Computed values

Formula & System & Functional & Remark & Result \\
\hline
amorphous oxide of In and Ga in the atomic ratio 1:5 & O atom (bonded to 3 Ga; 2.86 Å from the defect) at interstitial H (charge -1; as a hydroxyl; nearest metals Ga at 2.4 Å, Ga at 2.6 Å, Ga at 2.7 Å, Ga at 2.7 Å and Ga at 2.8 Å) & r2SCAN meta-GGA & such values missed their lab check; a learned potential made the glass; metals trap two of the electrons, and in HSE06 such forms are almost never as stable as charge +1 & quadrupole coupling C_Q of ¹⁷O 6.27 MHz; field-gradient asymmetry η 0.29 \\
a-In–Ga–Zn–O with cation ratio In:Ga:Zn = 5:1:6 & O atom (bonded to 1 In and 3 Zn; 2.98 Å from the defect) at interstitial H (charge +1; as a hydroxyl; nearest metals Zn at 2.4 Å, In at 2.5 Å, In at 2.6 Å, In at 2.7 Å and In at 3.0 Å) & LAK on r²SCAN geometries & such values missed their lab check; a learned potential made the glass; the structure isn't a minimum in HSE06 & quadrupole coupling C_Q of ¹⁷O -1.03 MHz \\
amorphous In-Ga-Zn oxide (In:Ga:Zn = 2:1:3) & O atom (bonded to 4 Zn at 1.92 to 2.05 Å), defect-free, quenched sample 6 & HSE06 on r²SCAN geometries & such values missed their lab check; a learned potential made the glass & quadrupole coupling C_Q of ¹⁷O 2.63 MHz \\
amorphous In-Zn oxide (In:Zn = 1:1) & O atom (bonded to 4 In at 2.21 to 2.30 Å), defect-free, quenched sample 5 & r2SCAN meta-GGA & such values missed their lab check; a learned potential made the glass & quadrupole coupling C_Q of ¹⁷O -1.93 MHz; field-gradient asymmetry η 0.47 \\